DFT results

According to r2SCAN, LaCo2 [R3m] has a logarithmic derivative of the magnetic moment with respect to volume of 2.04 and a B of 75.1 GPa.

According to r2SCAN, TiNbCo4 [F-43m] has a logarithmic derivative of the magnetic moment with respect to volume of 1.70 and a B of 200 GPa.

According to r2SCAN+rVV10, La2FeC [Immm] has a logarithmic derivative of the magnetic moment with respect to volume of 0.47 and a B of 39.6 GPa.

According to r2SCAN, Mn2GaAl [P4/mmm] has a logarithmic derivative of the magnetic moment with respect to volume of 0.88 and a B of 98.8 GPa.